Computed values

MgY₂Ag₅ in I4/mmm, La atom occupying an Y lattice site, substituted fraction x = 1/8 by DFT (PBEsol) → substitution energy E_sub 0.4 eV
KZrSe2F in P21/m, I substituting for Se (5-fold site), 1 in 16 by MS-PBEl (remark: doubtful: it includes the strain energy of another functional's geometry) → substitution energy E_sub 0.5 eV
TiTaRu₂ in Cmmm, Mn atom occupying a Ru lattice site (site 1 of 2), substituted fraction x = 1/12 by DFT (r2SCAN) → substitution energy E_sub 0.5 eV
orthorhombic Ba2SiO4 in Pnma, Ga substituting for Si, 1 in 4 by SevenNet-0 (machine-learned potential) → substitution energy E_sub 5.4 eV
Zr₃TiWSi₃ in P-6c2, Hf atom occupying a Ti lattice site, substituted fraction x = 1/4 by mBEEF (remark: doubtful: it includes the strain energy of another functional's geometry) → substitution energy E_sub 0.3 eV
Ca3LaPd4 in P4/mmm, Y substituting for Ca (next to 6 Ca and 8 Pd), 1 in 12 by r2SCAN+SOC (remark: doubtful: it includes the strain energy of another functional's geometry) → substitution energy E_sub -0.6 eV
Rh₂NiZn₄ in I4/mmm, Ga atom occupying a Zn lattice site, substituted fraction x = 1/16 by hybrid DFT (HSE06) (remark: doubtful: it includes the strain energy of another functional's geometry) → substitution energy E_sub -0.8 eV
Ti₂AgAl₃ in R-3m, Sn atom occupying an Al lattice site, substituted fraction x = 1/12 by SevenNet-l3i5 (machine-learned potential) → substitution energy E_sub 0.9 eV
monoclinic indium niobate, Na atom occupying an In lattice site, substituted fraction x = 1/4 by r2SCAN+rVV10 → substitution energy E_sub 4.7 eV
A15 trimolybdenum silicide, Al atom occupying a Mo lattice site, substituted fraction x = 1/24 by DFT (r2SCAN) → substitution energy E_sub 0.8 eV
UReB₃ in P6₃/mmc, Zr atom occupying a U lattice site, substituted fraction x = 1/12 by hybrid DFT (HSE06) (remark: doubtful: it includes the strain energy of another functional's geometry) → substitution energy E_sub -0.1 eV
Sc₉In₃O₂ in P-3m1, N atom occupying an O lattice site, substituted fraction x = 1/4 by DFT (r2SCAN) → substitution energy E_sub 1.8 eV
ScAs3S6 in P21/m, P substituting for S (site 2 of 6), 1 in 24 by MACE-MPA-0+D3(BJ) (machine-learned potential) → substitution energy E_sub 1.2 eV
YRe₄Si₂ in P4₂/mnm, Ge atom occupying a Si lattice site, substituted fraction x = 1/8 by BEEF-vdW (remark: doubtful: it includes the strain energy of another functional's geometry) → substitution energy E_sub 0.9 eV
Zn₃SbI₃ in Pm, As atom occupying a Sb lattice site, substituted fraction x = 1/4 by DFT (PBEsol) → substitution energy E_sub -0.5 eV
Sc₄InC₂S in P-6m2, Zn atom occupying an In lattice site, substituted fraction x = 1/4 by DFT (PBEsol) → substitution energy E_sub 1.0 eV
MoSSe in P3m1, I substituting for Se (site 3 of 3), 1 in 12 by r2SCAN+D3(BJ) → substitution energy E_sub 1.8 eV
Ca₅Hg₃ in Fmmm, Ga atom occupying a Hg lattice site (9-fold site), substituted fraction x = 1/12 by BEEF-vdW (remark: doubtful: it includes the strain energy of another functional's geometry) → substitution energy E_sub 0.0 eV
V5CAs3 in P63/mcm, Mo substituting for V (8-fold site), 1 in 20 by BEEF-vdW → substitution energy E_sub 0.9 eV
Nb₃B₂ in P4/mbm, Au atom occupying a Nb lattice site (6-fold site), substituted fraction x = 1/18 by r2SCAN+SOC (remark: doubtful: it includes the strain energy of another functional's geometry) → substitution energy E_sub 4.0 eV
titanium monoboride in Pnma, Br atom occupying a B lattice site, substituted fraction x = 1/16 by PET-MAD-S 1.6 (machine-learned potential) → substitution energy E_sub 3.7 eV
NbW₃Si₈ in P4/mmm, As atom occupying a Si lattice site (site 4 of 4), substituted fraction x = 1/32 by DFT (PBEsol) → substitution energy E_sub 0.3 eV
La₃Ru in Pnma, Cu atom occupying a Ru lattice site, substituted fraction x = 1/8 by MACE-MPA-0 (machine-learned potential) → substitution energy E_sub 0.6 eV
Ti₃Pt₂NiGe₃ in Imm2, Al atom occupying a Ge lattice site (next to 2 Ni, 2 Pt and 6 Ti), substituted fraction x = 1/12 by MACE-MPA-0 (machine-learned potential) → substitution energy E_sub 0.1 eV
ZrAgZn₂ in P4/mmm, Cu atom occupying a Zn lattice site, substituted fraction x = 1/16 by r2SCAN+SOC → substitution energy E_sub 0.4 eV
ilmenite-type ZnSnO3 in R-3, Ti substituting for Sn, 1 in 8 by DFT (r2SCAN) → substitution energy E_sub -4.4 eV
1T-tantalum disulfide, Hf atom occupying a Ta lattice site, substituted fraction x = 1/9 by r2SCAN-L (remark: doubtful: it includes the strain energy of another functional's geometry) → substitution energy E_sub -1.6 eV
ScInAlN3 in P3m1, Pb substituting for In (site 1 of 2), 1 in 6 by DFT (r2SCAN) → substitution energy E_sub 2.3 eV
A15 V₃Co, Nb atom occupying a vanadium lattice site, substituted fraction x = 1/24 by DFT (PBEsol) → substitution energy E_sub 0.5 eV
RbNa2TaSe4 in I-42m, As substituting for Se, 1 in 16 by DFT (r2SCAN) (remark: doubtful: it includes the strain energy of another functional's geometry) → substitution energy E_sub 2.6 eV
As₂SSe₂ in P-1, Pb atom occupying an As lattice site (next to 3 Se), substituted fraction x = 1/12 by rev-vdW-DF2 (remark: doubtful: it includes the strain energy of another functional's geometry) → substitution energy E_sub -0.3 eV
TiTaAl₂ in P4/mmm, Zn atom occupying an Al lattice site, substituted fraction x = 1/16 by hybrid DFT (HSE06) → substitution energy E_sub 0.6 eV